Computed values

transition-state theory on HSE06-D3(BJ)//r2SCAN+rVV10 predicts that the reaction OH* + AcOH → OAc* + H2O (AcOH = acetic acid) on amorphous SiO2 with 4.1 OH per nm² (1.45 nm² cell, gas at 10 Pa) (remark: not checked against measurements; one patch of a glass that a learned potential made; the slab has a lower form) has a Arrhenius activation energy of desorption of the gaseous product (250 °C) of 0.45 eV and a log10 of the rate constant of desorption of the gaseous product in s⁻¹ (250 °C) of 11.2. B2GP-PLYP-D3(BJ)//ωB97X-D3(BJ) gives the gas-phase dissociative ionization e⁻ + RuMeCl2 → RuCl2⁺ + CH3 + 2 e⁻ (remark: not checked against measurements) a thermochemical threshold energy at 0 K of 11.54 eV. PBE0-D3(BJ) predicts that the gas-phase reaction GaMe2(OiPr) + NH3 → GaMe2(NH2) + iPrOH has a magnitude of the transition state's imaginary frequency of 1040 cm-1, a N-H distance in the transition state (breaking bond) of 1.337 Å, a Ga-O distance in the transition state (breaking bond) of 2.037 Å, a O-H distance in the transition state (forming bond) of 1.182 Å and a Ga-N distance in the transition state (forming bond) of 1.992 Å. RPBE//rev-vdW-DF2 gives CHNH* → HCN* + H* on Si/Ti-terminated Ti₅Si₃(0001) (remark: its magnetic state may differ from rev-vdW-DF2's; the program warned about an electronic state) an activation barrier from the adsorbed reactant of 0.80 eV. r2SCAN predicts that an O atom (bonded to 1 In, 1 Ga and 1 Zn; 2.44 Å from the defect) at an O vacancy (charge +2; the missing O was bonded to 2 In, 1 Ga and 1 Zn; nearest metals Zn at 2.1 Å, In at 2.4 Å, Ga at 2.5 Å, In at 2.7 Å and Zn at 3.3 Å) in amorphous phase of In-Ga-Zn-O with 3:1:1 cation stoichiometry (remark: not checked against measurements; a learned potential made the glass; includes a lasting rearrangement of the glass; without the cell's charged background, about 0.2 eV higher per unit of positive charge; with the core hole its sign may differ) has an initial-state O 1s binding-energy shift (relative to its element's mean in the defect-free film) of 0.08 eV and an initial-state O 1s binding-energy shift (relative to the same atom without the defect) of 0.57 eV. PBEsol on r2SCAN+rVV10 geometries predicts that an isolated slab with 3 metal-atom layers built from bulk P21/c Hf₀.₅Zr₀.₅O₂ in the (1̄11) orientation (Hf and Zr in alternate planes, with 4 H2O taken up on each face per 44 Å² cell) (remark: not checked against measurements; some molecules are loosely bound and turn easily; sensitive to the arrangement of H) has a magnitude of the difference between its faces' vacuum levels of 0.01 eV. RPBE gives a single Pt atom adsorbed on Pt(100) (remark: the same calculation in r2SCAN+rVV10 missed its lab check on barriers) a hopping diffusion barrier in the easiest direction of 0.954 eV and a barrier for exchange with a surface atom of 0.367 eV. HSE06-D3(BJ)//r2SCAN+rVV10 gives the reaction H* + H* → H2(g) (recombinative desorption) at neighbouring atoms of two dimers in one row (Si-H and Si-H) on H-covered Si0.75Ge0.25(001)-2×1 (2.41 nm² cell) (remark: r2SCAN+rVV10 missed its lab check on barriers; one random arrangement of the alloy) an activation barrier of 2.32 eV, a reverse barrier (from the adsorbed products) of 0.05 eV and an overall barrier (largest rise from any state to a later one, desorption included) of 2.35 eV. B3LYP-D4/C-PCM gives SiF₃-OPO(OH)₂ in an aqueous medium (before any attack on the bond shown by the dash) a Si-O distance (bond to the leaving group) of 1.604 Å. harmonic transition-state theory on optB88-vdW//rev-vdW-DF2 gives the reaction P2* → 2 P* on Al-terminated θ-CuAl2(001) (remark: the same calculation in rev-vdW-DF2 missed its lab check on barriers) a log10 of the backward rate constant in s⁻¹ (300 °C, per site at unit coverages) of -0.3. r2SCAN+rVV10//rev-vdW-DF2 gives the elementary step Ti(N(CH₃)₂)2Cl₂* + Al(CH₃)₃* → Ti(N(CH₃)₂)2Cl* + Al(CH₃)₃Cl* over the Al-terminated (110) surface of Al₃Ti (remark: this method puts whole depositions too far uphill) a reaction energy (each species adsorbed separately) of 0.53 eV. r2SCAN gives an O atom (bonded to 3 Ga; 3.55 Å from the defect) at interstitial H (charge +1; as a hydroxyl; nearest metals Ga at 2.4 Å, Zn at 2.5 Å, In at 2.7 Å, Ga at 2.8 Å and In at 3.1 Å) in a-InGaZnO₄ (remark: not checked against measurements; a learned potential made the glass; without the cell's charged background, about 0.2 eV higher per unit of positive charge; with the core hole its sign may differ) an initial-state O 1s binding-energy shift (relative to its element's mean in the defect-free film) of 0.72 eV and an initial-state O 1s binding-energy shift (relative to the same atom without the defect) of 0.68 eV. transition-state theory with Eckart tunneling on CCSD(T)//ωB97X-D3(BJ) (ωB97X-V for some structures) predicts that the gas-phase silylation MoCl4 + SiH2Cl2 → Mo(SiHCl2)Cl3 + HCl (remark: not checked against measurements; its basis overbinds saddles with such heavy atoms, so the barrier is probably too low) has a log10 of the rate constant in cm³ molecule⁻¹ s⁻¹ (100 °C, high-pressure limit) of -34.0, a log10 of the rate constant in cm³ molecule⁻¹ s⁻¹ (200 °C, high-pressure limit) of -29.8, a log10 of the rate constant in cm³ molecule⁻¹ s⁻¹ (300 °C, high-pressure limit) of -27.0 and a log10 of the rate constant in cm³ molecule⁻¹ s⁻¹ (400 °C, high-pressure limit) of -25.0. rev-vdW-DF2 gives the reaction cyclo[C(CH3)(O)CHCHCHCH]* → (MeCp)* + O* on Rh(111) (remark: this method missed its lab check) an activation barrier from the adsorbed reactant of 0.45 eV. r2SCAN + SOC + Boltzmann transport with a constant mean free path predicts that YNi2Al3 (P6/mmm) (r2SCAN structure) (remark: the same calculation in r2SCAN missed its lab check; the mean Hall coefficient's sign depends on the scattering that is assumed) has an ordinary weak-field Hall coefficient at 295 K (negative if electron-like) (field along a) of 1.54 ×10⁻¹⁰ m³/C, an ordinary weak-field Hall coefficient at 295 K (negative if electron-like) (field along c) of -10.4 ×10⁻¹⁰ m³/C and an ordinary weak-field Hall coefficient at 295 K (negative if electron-like) (averaged over directions) of -2.42 ×10⁻¹⁰ m³/C. r2SCAN predicts that interfacial F in the Rh(111)/SiO₂(0001) coincidence interface (crystalline SiO₂, α-quartz structure, O-terminated) (one solute atom per 0.81 nm², matched at 13:4 surface cells, rotated by 13.9°, SiO2 strained by -1.5% and -1.5%) (remark: not checked against measurements; an idealized interface, with no sites tried inside the SiO2; a lower, rearranged form isn't counted; the host has moments that may be an artifact; the fracture surfaces are metastable; the bare oxygen-rich face may have a lower form) has a free-surface segregation energy from a substitutional site in bulk Rh (negative if bound) (solute on the Rh fracture surface) of -5.15 eV. HSE06 on r2SCAN geometries gives an O atom (bonded to 2 In and 1 Zn; 3.57 Å from the defect) at an O vacancy holding one H (charge +1; as H on metal; the missing O was bonded to 4 In; nearest metals In at 2.1 Å, In at 2.2 Å, In at 2.6 Å, In at 3.0 Å and In at 3.5 Å) in a-In-Zn-O (cation ratio In:Zn = 2:1) (remark: such values missed their lab check; a learned potential made the glass) a quadrupole coupling C_Q of ¹⁷O of 5.48 MHz. r2SCAN on r2SCAN+rVV10 geometries gives one N2 molecule in AlN (amorphous) (remark: not checked against measurements; a learned potential made the glass; for the intact gas, which may also react with the glass; in some cells the gas is partly an ion, which semilocal DFT favours) a solution energy at the lowest site (from the free gas, negative if bound, median over 5 cells) of 2.86 eV. ωB97X-D3(BJ) predicts that gaseous Cu(acac)(NCMe)⁻ (doublet, anion of: (acetonitrile)(acetylacetonato)copper) (remark: the ion is at best metastable) has a shortest Cu-O distance (center to ligand) of 1.973 Å, a longest Cu-O distance (center to ligand) of 2.228 Å, a Cu-N distance of 1.845 Å, a smallest N-Cu-O angle of 120 degrees, a largest N-Cu-O angle of 152 degrees and a O-Cu-O angle of 88 degrees. HSE06 gives an interstitial W atom in tetragonal ZrSiO₄ (zirconium(IV) silicate) (I4₁/amd) (remark: a lower state may be missing; spin-orbit coupling matters here, and is left out; less sure for a partly filled d or f shell; a charge may not be stable; the host's gap may be too narrow; this method missed its lab check) a transition level above valence band (+1/0) of 5.12 eV, a transition level below conduction band (+1/0) of 1.33 eV, a transition level above valence band (0/-1) of 5.28 eV, a transition level below conduction band (0/-1) of 1.17 eV, a transition level above valence band (-1/-2) of 5.34 eV and a transition level below conduction band (-1/-2) of 1.11 eV. RPBE//rev-vdW-DF2 gives the reaction BH3* + F* → BH2* + HF* on Ir(111) an activation barrier from the separately adsorbed reactants of 0.54 eV. rev-vdW-DF2//r2SCAN+rVV10 predicts that the reaction AsH3(g) + H* → AsH2* + H2(g) (exchange with a surface group; the two bonds swap partners) at a surface Si atom on H-covered Si(110) (1.25 nm² cell) (remark: not checked against measurements) has an activation barrier (from the adsorbed state) of 1.92 eV, a transition-state energy (relative to the separated reactants) of 1.77 eV, a reverse barrier (from the adsorbed products) of 2.20 eV and an overall barrier (largest rise from any state to a later one, desorption included) of 1.92 eV. r2SCAN with semicore states predicts that an O atom (bonded to 1 In and 2 Zn at 1.94 to 2.04 Å) in amorphous phase of In-Ga-Zn-O with 1:1:2 cation stoichiometry (defect-free, quenched sample 1) (remark: such values missed their lab check; a learned potential made the glass; the sign means little, as η is near 1) has a quadrupole coupling C_Q of ¹⁷O of -4.90 MHz. r2SCAN+rVV10 predicts that a C atom (bonded to 3 F and C) of gaseous trifluoroacetic acid (CF3COOH) (isolated molecule) has a shortest bond length C-F of 1.33 Å, a longest bond length C-F of 1.34 Å and a bond length C-C of 1.54 Å.